{"compound": "monoclinic hafnium oxide", "space_group": "P2_1/c", "system": "defect pair of fluorine substituting for oxygen and lanthanum substituting for hafnium (F_O–La_Hf), q = -2, 3-fold coordinated O site, host O–Hf bond lengths 2.04–2.14 Å", "method": "DFT (r2SCAN)", "Bader atomic charge at a single O site (distance to defect centre: 2.4 Å) [e]": -1.29, "Bader atomic charge at a single Hf site (distance to defect centre: 2.4 Å) [e]": 2.43, "Bader atomic charge at a single Hf site (distance to defect centre: 2.5 Å) [e]": 2.17, "Bader atomic charge at a single O site (distance to defect centre: 2.6 Å) [e]": -1.33, "Bader atomic charge at a single O site (distance to defect centre: 2.7 Å) [e]": -1.35, "O QTAIM charge (single atom, 2.9 Å from the defect centre, lower-valued of 2 site types there) [e]": -1.34}
{"compound": "hydroxylated (0001) surface of hexagonal La2O3 with 10.0 OH groups per nm²", "system": "surface O atom (bonded to 3 La, and to Ti of the adsorbate; 1.0 Å below the adsorbate-free surface's top heavy atom) beside the adsorbed product of the step O-H* + TiCl4 → O-TiCl3* + HCl, adsorbed at an areal density of 0.83/nm²", "method": "r2SCAN on r2SCAN+rVV10 geometries", "remark": "one of several forms of this termination; the surface is metastable, as it has a lower form; the product may have lower forms", "ground-state q_Bader(O) [e]": -1.17}
{"compound": "α-cristobalite SiO2 (101) with silanol number α_OH = 4.9 nm⁻² (single silanols)", "system": "O atom (in Cl3HOV; bonded to H and V; donating an H bond to O) of the adsorbed product of the step O-H* + VOCl3 → O-VCl3(OH)*, adsorbed at an areal density of 0.61/nm²", "method": "r2SCAN on r2SCAN+rVV10 geometries", "remark": "the product may have lower forms", "ground-state q_Bader(O) [e]": -0.97, "q_Bader(O) with the core hole (hole charge included) [e]": -0.67, "screening electrons gained by the adsorbate with the core hole (Bader count, which overstates charge transfer)": 0.23}
{"compound": "zircon-type hafnium silicate", "system": "defect pair of boron substituting for silicon and titanium substituting for hafnium (B_Si–Ti_Hf), net charge -1 e", "method": "DFT (r2SCAN)", "average net Bader charge of 2 oxygen atoms at a distance of 4.4 Å from the defect centre [e]": -1.48, "average net Bader charge of 2 hafnium atoms at a distance of 4.6 Å from the defect centre [e]": 2.73, "Bader atomic charge at a single Si site (distance to defect centre: 4.7 Å) [e]": 3.19}